Simulation summary

Task: estimate the DFT (r2SCAN) result for CaFeCoSi2 in I-4m2 (remark: the magnetic order is undecided).
Answer: net magnetization 0.00 μB/atom